Calculated properties

SnGeO4 (Cmmm), +2.25% shear strain between [100] and [001] | MACE-MPA-0 (machine-learned potential) (remark: without LO-TO splitting) | highest zone-center phonon 734 cm⁻¹